Computed values

According to GGA-PBEsol, Nb2IrPd (P4/mmm) has a DOS within ~0.2 eV of EF of 0.780 states/eV per atom, a Fermi-surface average of vF of 5.190 10⁵ m/s, a G_VRH of 103.3 GPa, a Young's modulus (Voigt–Reuss–Hill average) of 271.1 GPa, an elastic tensor component C11 of 434.6 GPa and an elastic tensor component C12 of 114.7 GPa. At the PET-OMAD-S (machine-learned potential) level, the (100) facet of YCu4Zn2 (I4/mmm) (15.9 Å film) shows a surface formation energy of 1.6 J m-2. According to SG4, the (100) surface of Ca3Cu2Al7 (C2/m) (13.5 Å film) has a DOS within ~0.2 eV of EF of 0.468 states/eV per atom. At the r2SCAN+rVV10 level, a Sb-on-Co substitution in Co2AlSi2 (P-3m1) (1 in 12) shows a DOS within ~0.4 eV of EF of 0.251 states/eV per atom. According to HISS+SOC, the (10-10) facet of Ca3IrAl3Si2 (P-62m) (11.8 Å film) has a computed E_gap of 0.0 eV. According to optPBE-vdW, a W-on-Hf substitution (13-fold site) in Hf5Te4 (I4/m) (1 in 15) (remark: doubtful: it includes the strain energy of another functional's geometry) has a substitution energy E_sub of 1.9 eV. According to HSE, the (110) surface of Sr4Cu2Al3 (C2/m) (15.5 Å film) (remark: doubtful: it includes the strain energy of another functional's geometry) has a surface formation energy of 0.7 J m-2. At the r2SCAN+SOC level, neutral antisite Zr on the Pb sublattice in Zr2PbC MAX phase (32-atom cell, from the pure elements) (remark: doubtful: it includes the strain energy of another functional's geometry) shows a formation enthalpy of 1.5 eV. According to r²SCAN, the (100) facet of RuSn2 (I4/mcm) (9.5 Å film) has a computed E_gap of 0.0 eV. At the GGA-PBEsol level, a neutral Se vacancy (next to 1 Mg, 3 Na and 2 Zr) in Na2MgZrSe4 (P2/m) (32-atom cell, from the pure elements) shows a formation enthalpy of 3.0 eV. According to BEEF-vdW, Co2WSiGe (Cmcm) has a V/N of 13 Å^3/atom. According to SCAN+rVV10, iron(IV) chloride (FeCl4) (Cmmm) has a largest atomic spin magnetic moment of 3.312 μB. At the r²SCAN level, the (110) surface of CdZnS2 (I-42d) (4.0 Å film) shows a surface formation energy of 0.4 J m-2. At the DFT-LDA level, Hf3VS4Se4 (Pm) shows a net magnetic moment μ of 0.1 Bohr magnetons per atom. At the BEEF-vdW level, LaPtGe2 (Cmcm) (remark: doubtful: it includes the strain energy of another functional's geometry) shows a ΔEf of -0.9 eV atom⁻¹. According to EAM (force field), the (100) facet of Au4Cu (I4/m) (6.4 Å film) has a surface formation energy of 1.7 J m-2. Experimentally, Cu0.2Au0.8 (alloy) has a mean surface energy of 1.14 J/m² (1123 K).